First-principles data

ordered W$_{0.5}$Mo$_{0.5}$Te$_2$ [P-6m2, no. 187] by DFT-LDA → min. optical phonon freq. at Γ (imag. as negative) 27.73 cm^-1
Pd$_4$PtCo$_4$Fe$_3$ [Pmm2, no. 25] by EAM (force field) → min. optical phonon freq. at Γ (imag. as negative) 77.45 cm^-1
wurtzite CdS [P6$_3$mc, no. 186], +2% (10-10) biaxial strain by Stillinger-Weber (force field) → min. optical phonon freq. at Γ (imag. as negative) 93.96 cm^-1
WZ AlAs, at the lattice parameters of GaAs by PBE+D3 → min. optical phonon freq. at Γ (imag. as negative) 70.30 cm^-1
wurtzite MgTe [P6$_3$mc, no. 186], -1% (0001) biaxial strain by DFT (PBE) → min. optical phonon freq. at Γ (imag. as negative) 38.50 cm^-1, mean electronic dielectric constant ε$_∞$ 5.486
PbGa$_2$ [Fd-3m, no. 227] by DFT (PBE) → min. optical phonon freq. at Γ (imag. as negative) 42.39 cm^-1
Al$_6$P$_5$As [P3m1, no. 156] by PET-MAD-S 1.6 (machine-learned potential) → min. optical phonon freq. at Γ (imag. as negative) 57.78 cm^-1
PbTlI$_3$ [Pm-3m, no. 221] by DFT (PBEsol) → min. optical phonon freq. at Γ (imag. as negative) -40.46 cm^-1, double refraction (n$_e$ − n$_o$) 0.000
SiO$_2$ [P6$_5$22, no. 179] by DFT (PBEsol) → min. optical phonon freq. at Γ (imag. as negative) -54.06 cm^-1, mean electronic dielectric constant ε$_∞$ 2.006, directionally averaged long-wavelength refractive index 1.416, double refraction (n$_e$ − n$_o$) 0.005 [measured: SiO2 (amorphous): electronic permittivity = 2.25; SiO2 (amorphous, silica glass): refractive index = 1.459 (fibre); SiO2 (quartz (amethyst), P3121): size of the birefringence = 0.009 (single crystal)]
TaSe$_2$, two-dimensional crystal, strained +1% along both in-plane axes by DFT (PBEsol) → min. optical phonon freq. at Γ (imag. as negative) 132.7 cm^-1
Cs3RbPt2Cl12 [P-4m2], sheared by +6.75% between the [001] and [100] axes by DFT (PBE) → min. optical phonon freq. at Γ (imag. as negative) 28.03 cm^-1, mean electronic dielectric constant ε$_∞$ 2.950, directionally averaged long-wavelength refractive index 1.718
Ge$_2$Si [C2/m, no. 12] by DFT (PBE) → min. optical phonon freq. at Γ (imag. as negative) 85.13 cm^-1
ordered Mg$_{0.75}$Zn$_{0.25}$O [Pm-3m, no. 221], uniaxial [110] strain of -0.5% by DFT (PBE) → min. optical phonon freq. at Γ (imag. as negative) 176.6 cm^-1, mean electronic dielectric constant ε$_∞$ 3.719, directionally averaged long-wavelength refractive index 1.928
hexagonal close-packed Y, uniaxial [11-20] strain of +1.5% by DFT (PBEsol) → min. optical phonon freq. at Γ (imag. as negative) 91.21 cm^-1
LaLuCO [R3m] by DFT (PBEsol) (remark: doubtful) → min. optical phonon freq. at Γ (imag. as negative) -159.4 cm^-1
δ-TiCu [P4/mmm], +1.2% uniaxial strain along [100] by r2SCAN meta-GGA → min. optical phonon freq. at Γ (imag. as negative) 203.2 cm^-1
BiPtY [F-43m, no. 216], -4.5% (111) biaxial strain by DFT-LDA → min. optical phonon freq. at Γ (imag. as negative) 124.4 cm^-1
TiSn$_2$Ba$_3$O$_9$ [P4/mmm, no. 123] by MACE-MPA-0 (machine-learned potential) → min. optical phonon freq. at Γ (imag. as negative) -276.7 cm^-1
Mg$_2$SbCl [R3m, no. 160] by DFT (PBEsol) → min. optical phonon freq. at Γ (imag. as negative) 53.79 cm^-1
zinc-blende CdTe [F-43m], -1.6% uniaxial strain along [001] by r2SCAN meta-GGA → min. optical phonon freq. at Γ (imag. as negative) 135.7 cm^-1
MgFeCo$_2$ [Fm-3m, no. 225] by SevenNet-0 (machine-learned potential) → min. optical phonon freq. at Γ (imag. as negative) 180.9 cm^-1
Nb$_2$Ti$_3$N$_5$ [R-3m, no. 166] by MACE-MPA-0 (machine-learned potential) → min. optical phonon freq. at Γ (imag. as negative) 100.0 cm^-1
Sn$_8$AuCu [C222, no. 21] by PET-OMat-S (machine-learned potential) → min. optical phonon freq. at Γ (imag. as negative) 35.68 cm^-1
Heusler AlCo$_2$V by SevenNet-l3i5 (machine-learned potential) → min. optical phonon freq. at Γ (imag. as negative) -68.02 cm^-1
ZrHf$_3$CN$_3$ [I4mm, no. 107] by MACE-MPA-0 (machine-learned potential) → min. optical phonon freq. at Γ (imag. as negative) 115.3 cm^-1
HfSiO$_4$ [P-4m2, no. 115], at the lattice parameters of HfTiO$_4$ by DFT (PBE) → min. optical phonon freq. at Γ (imag. as negative) -213.1 cm^-1
ordered Mg$_{0.5}$Zn$_{0.5}$S$_{0.25}$Se$_{0.75}$ [P3m1, no. 156], +0.5% (0001) biaxial strain by DFT (PBEsol) → min. optical phonon freq. at Γ (imag. as negative) 39.87 cm^-1, mean electronic dielectric constant ε$_∞$ 5.710, directionally averaged long-wavelength refractive index 2.390
Rb2TeBr6 [Fm-3m], on the lattice of Rb2TeCl6 by DFT (PBEsol) → min. optical phonon freq. at Γ (imag. as negative) -25.68 cm^-1
C [Fd-3m, no. 227], +1% (001) biaxial strain by DFT (PBE) → min. optical phonon freq. at Γ (imag. as negative) 1265 cm^-1, mean electronic dielectric constant ε$_∞$ 5.887, directionally averaged long-wavelength refractive index 2.426, double refraction (n$_e$ − n$_o$) -0.029 [measured: unstrained C (diamond, Fd-3m): electronic permittivity = 5.67 (square of refractive index, labelled sodium D line), refractive index = 2.4195 (at 589 nm); unstrained C (graphite, P63/mmc): size of the birefringence = 0.5 (single crystal)]
Cu2O [Pn-3m] by rigid-ion Morse (force field) → min. optical phonon freq. at Γ (imag. as negative) -32.30 cm^-1
antifluorite PbMg$_2$, [110] axis strained by +2%, remaining dimensions unchanged by EAM (force field) → min. optical phonon freq. at Γ (imag. as negative) 147.8 cm^-1
MoSeTe [P-6m2, no. 187], under biaxial strain of -4.5% in the (0001) plane, other dimensions fixed by DFT-LDA → min. optical phonon freq. at Γ (imag. as negative) 36.05 cm^-1